DFT results

When tetragonal Y$_{6}$Cu$_{2}$AlIn$_{3}$ (I4mm, #107) is calculated with LDA (remark: doubtful: it includes the strain energy of another functional's geometry), the ΔH$_{f}$ is -0.39 eV/atom.

When trigonal Cd$_{2}$Zn$_{6}$S$_{5}$Se$_{3}$ (P3m1, #156) is calculated with PET-OMat-S (machine-learned potential), the ΔH$_{f}$ is -0.72 eV/atom.